Simulation summary

crystal	symmetry	system	functional	result
monoclinic Cs2NaYBr6	P2_1/c, no. 14	-	r2SCAN+U ΔSCF, scaled to measurement	predicted lowest Ce³⁺ 4f → 5d excitation energy 3.47 eV
orthorhombic RbTi3TaSi6As2	Amm2, no. 38	-	r²SCAN	K_0 96 GPa
orthorhombic GeOF2	Pnnm, no. 58	-	r2SCAN+rVV10	density ρ 4.90 g/cm3; cohesive energy of the solid 4.45 eV per atom
rhombohedral CaIn2S4	R-3m, no. 166	(0001) facet	r2SCAN+rVV10	valence band maximum below the vacuum level 5.91 eV
trigonal Al38VN39	P31m, no. 157	-	r²SCAN	shear modulus 128 GPa; Young's modulus E 320 GPa
tetragonal CuInSnSe4	I-4, no. 82	-	r2SCAN+rVV10	surface energy weighted by Wulff facet area fractions 0.52 J/m^2; Wulff area fraction of the main facet family 32 %; flatness of the minimum-surface-energy crystal shape 1.69; elongation of the equilibrium morphology 1; ECS sphericity 0.90; nanoparticle formation energy (size 5 nm) -0.367 eV per atom
Sc23MoTeSe23S24	P1	-	r²SCAN	V/N 21.6 A^3/atom
orthorhombic Co5Ni3	Cmmm, no. 65	-	r²SCAN	K_0 220 GPa